Computed values

isolated Pd atom on defective free-standing ML 1T-SnS₂ (one V_S, upper S sublayer); r2SCAN+rVV10 (remark: not checked against measurements); out-of-plane migration barrier through the layer, starting at the deepest site 1.53 eV
single rhenium adatom on suspended monolayer PtSe₂ (1T polytype) without defects; rev-vdW-DF2 on r2SCAN+rVV10 geometries (remark: not checked against measurements; may not be converged); out-of-plane migration barrier through the layer, starting at the deepest site 1.00 eV
lone Ti atom on a substrate-free pristine GaS single layer; RPBE on r2SCAN+rVV10 geometries (remark: not checked against measurements; the highest hop lies on one face, not in the crossing; a lower state that displaces an atom of the sheet isn't counted); out-of-plane migration barrier through the layer, starting at the deepest site 0.98 eV
one Ti atom on free-standing monolayer h-BN with a 21.8° tilt boundary of pentagons and heptagons, with N-N bonds; rev-vdW-DF2 on r2SCAN+rVV10 geometries (remark: not checked against measurements; a lower path may be missing; the highest hop lies on one face, not in the crossing); out-of-plane migration barrier through the layer, starting at the deepest site 3.40 eV
single iridium adatom on suspended monolayer PtS₂ (1T polytype) without defects; rev-vdW-DF2 on r2SCAN+rVV10 geometries (remark: not checked against measurements); out-of-plane migration barrier through the layer, starting at the deepest site 3.00 eV
single tin adatom on suspended monolayer PtSe₂ (1T polytype) without defects; rev-vdW-DF2 on r2SCAN+rVV10 geometries (remark: not checked against measurements); out-of-plane migration barrier through the layer, starting at the deepest site 1.99 eV
one V atom on substrate-free monolayer 1H-WSe₂ with one vacant W site; r2SCAN+rVV10 (remark: not checked against measurements; leaving the opening costs more); out-of-plane migration barrier through the layer, starting at the deepest site 5.96 eV
lone V atom on a substrate-free pristine InSe single layer; HSE06+rVV10 on r2SCAN+rVV10 geometries (remark: not checked against measurements; the highest hop lies on one face, not in the crossing); out-of-plane migration barrier through the layer, starting at the deepest site 1.36 eV
one Cr atom on a free-standing InSe monolayer missing one Se atom from its upper face; r2SCAN+rVV10 (remark: not checked against measurements); out-of-plane migration barrier through the layer, starting at the deepest site 1.24 eV
single Ru atom on unsupported pristine trigonal-prismatic (1H) monolayer MoS₂ at 6% equibiaxial tensile strain; HSE06+rVV10 on r2SCAN+rVV10 geometries (remark: not checked against measurements; may not be converged; assumes that the spin changes freely); out-of-plane migration barrier through the layer, starting at the deepest site 1.50 eV
one Ga atom on free-standing monolayer 1H-WS2 with a vacancy of one W and three of its S neighbours (cut from the upper face); RPBE on r2SCAN+rVV10 geometries (remark: not checked against measurements; leaving the opening costs more); out-of-plane migration barrier through the layer, starting at the deepest site 0.85 eV
single Mo adatom on suspended single-layer 1H-MoS₂ in which one vertical S pair is replaced by O; RPBE on r2SCAN+rVV10 geometries (remark: not checked against measurements; assumes that the spin changes freely); out-of-plane migration barrier through the layer, starting at the deepest site 3.70 eV